First-principles data

AM05 gives Cu6Sc2Ge (C2/m) (+3% [100] uniaxial strain) a DOS near E_F (about ±0.2 eV) of 0.467 states/eV per atom.
DFT-PBEsol gives PdCa8 (Fm-3m) a polycrystalline shear modulus in the Voigt-Reuss-Hill approximation of 10.04 GPa, a modulus of elasticity (Hill average) of 25.88 GPa, an elastic constant C11 of 29.87 GPa, an elastic constant C12 of 15.61 GPa and an elastic constant C44 of 12.64 GPa.
MACE-MPA-0 (machine-learned potential) gives SnSc2ZnO6 (R3) a bulk modulus B of 143 GPa.
DFT (LDA) gives Al2Li (Fm-3m) a bulk modulus B of 50 GPa.